{"formula": "hafnium germanide (Hf5Ge4)", "sg": "Pnma, No. 62", "xc": "r²SCAN", "V/N [Å3/atom]": 18.6}
{"formula": "La-Ni-Rh compound La3NiRh", "sg": "C2/m, No. 12", "xc": "r²SCAN", "V/N [Å3/atom]": 28.6}
{"formula": "Zr-Ni-Al compound ZrNiAl3", "sg": "P21/m, No. 11", "xc": "r²SCAN", "V/N [Å3/atom]": 15.8}
{"formula": "hafnium chromium silicide (HfCrSi2)", "sg": "Pbam, No. 55", "xc": "r²SCAN", "V/N [Å3/atom]": 14.5}
{"formula": "calcium hafnium tantalum nitride (Ca2HfTaN4)", "sg": "P2/m, No. 10", "xc": "r²SCAN", "V/N [Å3/atom]": 12.4}
{"formula": "titanium molybdenum silicide (TiMo5Si2)", "sg": "P-4m2, No. 115", "xc": "r²SCAN", "V/N [Å3/atom]": 14.6}
{"formula": "cesium lithium plutonium chloride (Cs2LiPuCl6)", "sg": "Fm-3m, No. 225", "xc": "r2SCAN+rVV10", "V/N [Å3/atom]": 29.0}
{"formula": "La2Ag3ZnSn4", "sg": "P-4m2", "xc": "r²SCAN", "V/N [Å3/atom]": 24.4}
{"formula": "magnesium iridium boride (MgIrB)", "sg": "P6222, No. 180", "xc": "r²SCAN", "V/N [Å3/atom]": 12.6}
{"formula": "Sr-Ni-Cu compound SrNi2Cu", "sg": "R3m, No. 160", "xc": "r²SCAN", "V/N [Å3/atom]": 18.5}
{"formula": "rubidium potassium hydride (Rb2KH3)", "sg": "Immm, No. 71", "xc": "r2SCAN+rVV10", "V/N [Å3/atom]": 24.9}
{"formula": "Cs3Ge9H6N2", "sg": "P21/c, No. 14", "xc": "r²SCAN", "V/N [Å3/atom]": 24.3}
{"formula": "Sc5Si3", "sg": "I4/mcm", "xc": "r²SCAN", "V/N [Å3/atom]": 19.2}
{"formula": "thallium gallium iodide (Tl4GaI5)", "sg": "I4, No. 79", "xc": "r2SCAN+rVV10", "V/N [Å3/atom]": 40.5}
{"formula": "calcium zinc fluoride (Ca2Zn7F18)", "sg": "P-1, No. 2", "xc": "r²SCAN", "V/N [Å3/atom]": 12.0}
{"formula": "Pd-Ag-Zn compound PdAgZn4", "sg": "Cmmm, No. 65", "xc": "r²SCAN", "V/N [Å3/atom]": 14.4}